Calculated properties

Task: estimate the the bands' velocities (r²SCAN, with PBEsol's spin-orbit correction) result for Y3C12Sb2 (P-3m1) (spin-orbit: if heavy).
Answer: plasma energy in r2SCAN, with any correction for spin-orbit coupling 3.80 eV